## orthorhombic YInO3
SevenNet-0 (machine-learned potential) results
bulk modulus: 139 GPa

## PtPd in P-6m2, #187
PBEsol results
bulk modulus: 246 GPa

## Rh4NiAu in P4/mmm, #123
r2SCAN results
bulk modulus: 237 GPa

## Al4SbAs3 in P-43m, #215
PET-OMat-S+D3(BJ) (machine-learned potential) results
bulk modulus: 67 GPa

## Sn2CP4 in Aea2, #41
PBEsol results
bulk modulus: 22 GPa

## SrV2PdSe8 in P-3
LDA+U results
bulk modulus: 48 GPa

## HgZn4Te5 in P3m1
Stillinger-Weber (force field) results
bulk modulus: 50 GPa

## AgNiSn in P42/mmc
PET-OMat-S (machine-learned potential) results
bulk modulus: 96 GPa